Computed values

We ran r2SCAN on MnRhSe3Tl (space group P6_3mc) and found that its largest atomic moment is 4.13 μB, its magnetisation is 0.00 T and its lead of parallel spins over the best other order is -132 meV per magnetic atom.

We ran r²SCANh on AcCuH6Sr (space group C2) and found that its volume is 14.3 Å³ per atom.

When Li2NiSnO4 (space group P2/m) is calculated with r²SCAN+U, the energy of formation is -1.89 eV per atom.

We ran r2SCAN on BaLi2Se4Sn (space group I-42m) and found that its energy to give off solid Se is 0.89 eV per atom and its mass that the first step gives off as Se is 13.5 %.

When MnAl2O5 (space group C2/m) is calculated with r²SCAN+U, the theoretical band gap is 2.19 eV.

When Ge2N3Na (space group Cmc2_1) is calculated with the Bethe-Salpeter equation (on r²SCAN's bands), the binding energy of the lowest singlet exciton by the Bethe-Salpeter equation is 0.176 eV, the height of the first bright exciton above the lowest singlet is 0.000 meV, the separation of the lowest singlet from the first that isn't dark is 0.000 meV, the total oscillator strength of the first bright exciton is 0.33 per nm³ and the best-polarised oscillator strength of the first bright exciton is 1.0 per nm³.

When Li2MoO3 (space group P-1) is calculated with r²SCAN+U, the largest atomic moment is 1.02 μB, the magnetisation is 0.00 T and the lead of parallel spins over the best other order is -110 meV per magnetic atom.

We ran PBE on TaW2BP2 (space group Amm2) and found that its volume is 13.6 Å³ per atom.

When IrLu5Sn4 (space group P4/mcc) is calculated with a learned potential, which relaxed it where DFT didn't, the volume, as a learned potential alone relaxes it is 24.67 Å³ per atom, the formation energy, as a learned potential alone relaxes it is -0.648 eV per atom and the energy above rivals, as a learned potential alone relaxes it is 169 meV per atom.

We ran r2SCAN on K5Au4O8F (space group Pmmm) and found that its volume is 15.7 Å³ per atom.

When GeO3Pb (space group P2/c) is calculated with HSE06, the theoretical band gap is 3.94 eV. In the lab, GeO3Pb (phase not stated) shows an optical gap of 3.94 eV (powder, nanostructure, flower-like microstructures of nanorods 100-300 nm wide, optical absorption edge).

When AgAuRb2Te2 (space group P2/m) is calculated with r2SCAN, the volume is 37.3 Å³ per atom.

When Hf3O4S2 (space group P-3m1) is calculated with r²SCAN+rVV10, the density is 8.38 g/cm³ and the cohesive energy is 7.30 eV/atom.

We ran r²SCAN+rVV10 on H6NiRb2 (space group Fm-3m) and found that its density is 2.80 g/cm³, its energy above competing phases is -75 meV/atom and its cohesive energy is 2.56 eV/atom.

We ran PBE on Cr3KS2Se3 (space group P2_1/m) and found that its largest atomic moment is 2.66 μB, its magnetisation is 0.00 T and its lead of parallel spins over the best other order is -46.9 meV per magnetic atom.

We ran r2SCAN on CuO4Y2 (space group I4/mmm) and found that its net moment is 0.00 μB per atom.